Computed values

Calculations on a complex of a silicon-site vacancy and a substitutional boron impurity at the germanium site in zinc-blende GeSi (an ordered alloy, charge -1, spin 1, about C3v symmetry, nucleus: Si with 4 Ge at 2.40 to 2.41 Å, 6.2 Å from the atom with the most spin, mean of 6 alike) with HSE06 (remark: the ground state is unsure; the isotropic part lacks core polarization) yield a principal ²⁹Si hyperfine value (smallest in size) of -4.01 MHz, a principal ²⁹Si hyperfine value (middle in size) of -4.15 MHz and a principal ²⁹Si hyperfine value (largest in size) of -7.50 MHz.
Calculations on Au on Si's site next to interstitial O in diamond cubic Si [Fd-3m] (charge 0, spin 1/2, about Cs symmetry, nucleus: O with 2 Si at 1.62 to 1.63 Å, part of the defect, 3.79 Å from the atom with the most spin) with PBEsol on HSE06 geometries yield an isotropic ¹⁷O hyperfine coupling a of 0.45 MHz, an axial ¹⁷O hyperfine coupling b (A∥ = a + 2b) of 0.06 MHz, a quadrupole coupling eQVzz/h of ¹⁷O of -4.90 MHz and a net spin on the atom (in its Voronoi cell) of 0.004 electrons.
Calculations on gaseous TeO2(OH) (name: hydroxodioxotellurium) with binary-encounter-Bethe (BEB) theory on Hartree-Fock orbitals with an ωB97M-V threshold (remark: not checked against measurements) yield a total electron-impact ionization cross section at 100 eV of 7.83 Å², a total electron-impact ionization cross section at 200 eV of 6.65 Å², a total electron-impact ionization cross section at 500 eV of 4.11 Å² and a total electron-impact ionization cross section at 1000 eV of 2.54 Å².
Calculations on Sb-doped 3C-SiC (F-43m) with 3.12% of the Si sites substituted (1.5×10²¹ cm⁻³) (non-SOC calculation, ordered array of neutral impurities, host at its undoped r2SCAN lattice constants) with HSE06 on r²SCAN geometries (remark: this method missed its lab check) yield an optical effective mass (undoped host with as many electrons in rigid bands) of 0.362 m_e and a unscreened plasma energy (undoped host with as many electrons in rigid bands) of 2.40 eV.
Calculations on (1-ethyl-1,4-cyclohexadiene)(ethylbenzene)ruthenium adsorbed on a full inhibitor layer of 3-hexyne (bound by hexyne → C6H9* + ½ H2; 3.2 per nm²) on clean Ru(0001) (A = 1.57 nm², P = 10 Pa) with transition-state theory on optB88-vdW//r²SCAN+rVV10 (remark: not checked against measurements; with estimated vibrations) yield a log10 of the equilibrium fractional coverage by the intact molecule, ignoring reactions (250 °C) of -6.8.
Calculations on the gas-phase abstraction GeCl4 + H → GeCl3 + HCl with ωB97M-V//ωB97X-D3(BJ) (remark: this method missed its lab check on activation energies) yield an activation enthalpy at 298 K (from separated reactants, doublet path) of 43.8 kJ/mol.
Calculations on a C atom (in C9H24N3Zr; bonded to 3 H and N; one of 3 alike) of the adsorbed product of the step O-H* + Zr(NEtMe)4 → O-Zr(NEtMe)3* + HNEtMe on hydroxylated monoclinic ZrO2(-111), with 4.5 bridging OH per nm² (coverage 0.75 per nm²) with PBEsol ΔSCF on r²SCAN+rVV10 geometries (remark: its lab check passed, but had no case like this; the product may have lower forms) yield a core-level C 1s binding energy (from the vacuum level of the adsorbate-free surface, calibrated to one measured line) of 289.89 eV.
Calculations on Ti in fcc Ir at the Σ = 11 symmetric tilt boundary, GB plane (113), rotation axis [1-10] (replacing iridium 2.3 Å from the grain-boundary plane, one solute atom for every 0.86 nm²) with r2SCAN (remark: this method missed its lab check) yield a segregation energy from a substitutional site in bulk Ir (negative if bound) of 0.00 eV.
Calculations on an O atom (bonded to 1 In and 2 Ga; 3.89 Å from the defect) at an O vacancy holding one H (charge -1; as H on metal; the missing O was bonded to 1 In, 1 Ga and 2 Zn; nearest metals Zn at 1.6 Å, Zn at 1.9 Å, Ga at 2.2 Å, In at 2.6 Å and Ga at 3.0 Å) in melt-quenched amorphous InGaZnO4 (quench rate 3 K/ps) with LAK on r²SCAN geometries (remark: such values missed their lab check; a learned potential made the glass; metals trap two of the electrons, and in HSE06 such forms are almost never as stable as charge +1) yield a quadrupole coupling C_Q of ¹⁷O of 4.07 MHz.
Calculations on an O atom (bonded to 1 Ga and 3 Zn; 2.88 Å from the defect) at an O vacancy holding one H (charge -1; as H on metal; the missing O was bonded to 2 Ga and 2 Zn; nearest metals Ga at 1.5 Å, Ga at 1.6 Å, Zn at 1.9 Å, Zn at 2.4 Å and Zn at 2.9 Å) in amorphous Ga-Zn oxide (Ga:Zn = 1:1) with r2SCAN (remark: not checked against measurements; a learned potential made the glass; metals trap two of the electrons, and in HSE06 such forms are almost never as stable as charge +1; without the cell's charged background, about 0.2 eV higher per unit of positive charge; with the core hole its sign may differ) yield an initial-state O 1s binding-energy shift (relative to its element's mean in the defect-free film) of 0.42 eV and an initial-state O 1s binding-energy shift (relative to the same atom without the defect) of -0.38 eV.
Calculations on the gas-phase reaction CH3CH2SH + Si(O)(OSiH3)2 → Si(OH)(OSiH3)2(SCH2CH3) (second reactant: a molecular model of a silanone, which is an Si=O; surface modeled: silica) with CCSD(T)//ωB97X-D3(BJ) (remark: not checked against measurements) yield a reaction enthalpy at 298 K of -243.4 kJ/mol.
With transition-state theory on r²SCAN+rVV10, we obtain for the reaction O-H* + (O)2MoF4* → (O)3MoF3* + HF (later ligand exchange; following O-H* + MoF6 → O-MoF5* + HF and then O-H* + O-MoF5* → (O)2MoF4* + HF; the grafted Mo is bonded to two O and one OH of the surface) on α-Al2O3(0001), hydroxylated, 15.3 bridging OH groups/nm² (1.37 nm² surface cell) (remark: this method missed its lab check on barriers; the products lie above the transition state) a log10 of the rate constant of crossing the barrier in s⁻¹ (100 °C) of 3.7, a log10 of the rate constant of crossing the barrier in s⁻¹ (200 °C) of 5.7, a log10 of the rate constant of crossing the barrier in s⁻¹ (300 °C) of 6.9 and a log10 of the rate constant of crossing the barrier in s⁻¹ (400 °C) of 7.8.
With PBEsol, we obtain for fcc Rh(111) capped by fcc Al(111) (bottom-up layer order, up to 2.6% applied strain, close-packed rows parallel) (remark: the same calculation in r2SCAN missed its lab check; an idealized interface) a work of adhesion (between the lower Rh and the upper Al) of 5.27 J/m².
Calculations on the initial uptake of tricarbonyl(trimethylenemethane)ruthenium after the inhibitor butanethiol (100 Pa; a full layer wherever it stays) on clean TiN(100) vs. a-SiO2 with 4.1 OH/nm² (at 10 Pa precursor) with transition-state theory on optB88-vdW//r²SCAN+rVV10 (no better than guessing on published processes) (remark: r2SCAN+rVV10 missed its lab check on sticking probabilities; first steps on ideal surfaces, not a film's selectivity; one patch of a glass that a learned potential made; the reference surface relaxed to a lower form; the slab has a lower form; this approach missed its lab check on selectivity; uptake on TiN(100) may be too low) yield a log10 of the uptake rate on TiN(100) over that on SiO2 (150 °C) of -58.0.
Calculations on gaseous Fe(CO)3(OH2) (name: aquatricarbonyliron) with B2GP-PLYP-D3(BJ)//ωB97X-D3(BJ) (remark: not checked against measurements; the double hybrid and the other functionals disagree; spin-contaminated; a ground state's spin is unsure; an electronic state is unsure) yield an adiabatic electron affinity (the anion is in loosely held pieces) of 0.03 eV.
With r2SCAN, we obtain for Fe substituting for W at the (110) stacking fault in Si2W [No. 139] (fault vector 1/4[1-11]) a magnetic moment of Fe (on the site nearest the fault plane) of 1.69 μB and a magnetic moment of Fe (far from the fault) of 1.86 μB.
With PBEsol on r²SCAN geometries, we obtain for cobalt interstitial migration in B2Zr [No. 191] (remark: not checked against measurements) a migration barrier (within the (001) plane) of 1.31 eV, a migration barrier (in all three dimensions) of 1.66 eV, an energy of the true interstitial above the lowest form, where it takes a host atom's site of 0.75 eV and a migration barrier as a true interstitial, never resting on a host atom's site of 0.57 eV.
Calculations on gaseous Ga(C5Me5) (name: (pentamethylcyclopentadienyl)gallium) with B2GP-PLYP-D3(BJ)//ωB97X-D3(BJ) (remark: not checked against measurements) yield a vertical ionization energy of 7.76 eV.
With rev-vdW-DF2, we obtain for Br-precovered Mo(110) (6.2 Br per nm²) with adsorbed SiH3SiH2 (surface cell area 1.12 nm²) (remark: this method missed its lab check on clean surfaces; an adsorbed state may be short-lived) a formation energy (against SiH4(g) and H2(g)) of -1.28 eV and a change in adsorption energy from the clean surface (positive if weaker) of 0.96 eV.
With r²SCAN+rVV10, we obtain for a single Cu adatom on W(110) with Mg in a quarter of its top layer (remark: not checked against measurements; the added element's arrangement is assumed) a hopping diffusion barrier in the easiest direction of 0.835 eV.
With rev-vdW-DF2, we obtain for the band of the O-H stretch of OH bonded to Ge (2 modes per cell) at the reacting site before the step O-H* + Hf(NMe2)4 → O-Hf(NMe2)3* + HNMe2 on Ge(100)-(2×1), with one OH and one H on each dimer, and every OH on the same side of the row (1.3 nm² cell) a harmonic wavenumber (intensity-weighted mean) of 3623 cm-1.
Calculations on Si-Si oxidation in the SiH(OH)2-SiH3 silicon cluster model by H2O2(aq) (stepwise oxidation mechanism, 3 additional explicit waters, etchant concentration 1 mol/L) with PBE0-D3(BJ)/SMD//B3LYP-D4 (remark: this method missed its lab check) yield a Gibbs energy of the reactant complex relative to the separated reactants (25 °C) of 12.8 kJ/mol, a Gibbs energy of the first transition state relative to the separated reactants (Si-O forms and 3 H transfers, 25 °C) of 68.9 kJ/mol, a Gibbs energy of the intermediate relative to the separated reactants (adduct, 25 °C) of 42.1 kJ/mol, a Gibbs energy of the second transition state relative to the separated reactants (Si-O forms, Si-Si breaks, O-O breaks and 2 H transfers, 25 °C) of 81.4 kJ/mol and a Gibbs energy of the product complex relative to the separated reactants (25 °C) of -517.8 kJ/mol.
With HSE06, we obtain for an O atom (bonded to 1 Si at 1.67 Å and 2 Al at 1.93 to 2.08 Å; 0.8 Å into the amorphous Al2O3 from the interface at the Si face (0001) of 4H-SiC) in a stack of Al2O3/4H-SiC(0001) (remark: one small model of the interface) an intrinsic-atomic-orbital (IAO) charge of O (ground state) of -0.85 e.
With rev-vdW-DF2//r²SCAN+rVV10, we obtain for the etch step (*O)3SiH + HF(g) + NH3(g) → (*O)3SiF + H2(g) + NH3(g) (HF replacing H, with NH3 as the proton's relay) on α-cristobalite SiO2(101) with 4.9 Si-H per nm² (1.63 nm² surface cell) (remark: r2SCAN+rVV10 missed its lab check on barriers; a higher saddle may lie on the way; the saddle covers only a later part of the step; the saddle covers only part of the step) a reverse barrier (from the adsorbed products) of 1.38 eV.
Calculations on Co(tmeda) adsorbed on Al/Co-terminated CoAl(110) (tmeda: tetramethylethylenediamine) with RPBE//rev-vdW-DF2 (remark: the same calculation in rev-vdW-DF2 missed its lab check; may include the slab's own magnetism) yield a formation energy (against Co(s), CH4(g), NH3(g) and H2(g)) of 6.94 eV.
Calculations on the etch step (*N)3Si(OH) + H2O(g) → (*N)2Si(OH)2 + *NH (H2O breaking the Si-N back bond, with a neighbouring group of the surface as the proton's relay) on amorphous Si3N4 surface terminated with 4.3 NH2 and 4.3 NH per nm² (cleavage of the 1.75 Å bond of the Si initially coordinated by O at 1.65 Å and N at 1.74, 1.75 and 1.77 Å, cell area 1.16 nm²) with r²SCAN+rVV10 (remark: not checked against measurements; its edge-sharing tetrahedra may be unusually reactive; one patch of a glass that a learned potential made; one site of one small amorphous model; the surface is metastable, as it has a lower form) yield a reaction energy (from the separated reactants to the product) of -0.72 eV.
With r2SCAN, we obtain for an O atom (bonded to 2 In and 2 Zn at 1.99 to 2.19 Å) in amorphous In-Ga-Zn oxide (In:Ga:Zn = 5:1:6) (defect-free, quenched sample 4) (remark: such values missed their lab check; a learned potential made the glass) a quadrupole coupling C_Q of ¹⁷O of 2.95 MHz and a field-gradient asymmetry η of 0.16.
Calculations on polar orthorhombic (Pca21) Hf0.5Zr0.5O2 with Cd on 6.25% of the cation sites and compensating vacancies on 3.12% of the O sites (stress-free, one quasi-random Hf15Zr15Cd2O62 cell, uniform polarization reversal with oxygen crossing the cation planes, through Pbcm) with r²SCAN+rVV10 (remark: this method missed its lab check; real films switch at far lower fields) yield an intrinsic coercive field from the path's steepest slope (forward) of 17.4 MV/cm and an intrinsic coercive field from the path's steepest slope (backward) of 17.3 MV/cm.
Calculations on the reaction NiI* → Ni* + I* on the Ni/Si-terminated NiSi(111) surface with r²SCAN+rVV10//rev-vdW-DF2 (remark: the same calculation in rev-vdW-DF2 missed its lab check) yield an activation barrier from the adsorbed reactant of 0.49 eV.
With B3LYP-D4/C-PCM, we obtain for the fourth transition state in the aqueous cleavage of the Si-O bond of Si(OH)2F-OSi(OH)3 (a cluster model of SiO2) by acid hydrolysis with H3O⁺ (3 further explicit waters, etchant at 1 mol/L, associative path; at this point: Si-O breaks) a Si-O distance (bond to the leaving group) of 2.169 Å and a magnitude of the imaginary frequency of 88 cm-1.
With r2SCAN, we obtain for GaN [No. 186] (wurtzite-type, sheared along [0001] on (10-10) with the remaining stresses relaxed to zero) a strain energy (at 1.4% shear strain) of 0.7 meV/atom, a strain energy (at 3.5% shear strain) of 4.2 meV/atom, a strain energy (at 7% shear strain) of 16.8 meV/atom, a strain energy (at 10.5% shear strain) of 37.9 meV/atom, a strain energy (at 14% shear strain) of 67.2 meV/atom and a strain energy (at 17.5% shear strain) of 104.6 meV/atom.
Calculations on a magnesium interstitial defect in bixbyite In2O3 (defects of charge +2 at 1×10²⁰ cm⁻³, 300 K, single-mode relaxation time approximation, no scattering by free electrons or holes) with r²SCAN + T-matrix and Boltzmann transport (remark: this method missed its lab check on dopants that give free carriers; the defect's scattering is probably a little low) yield a phonon frequency (below which 50% of the heat is carried) of 1.3 THz and a phonon mean free path (below which 50% of the heat is carried) of 140 nm.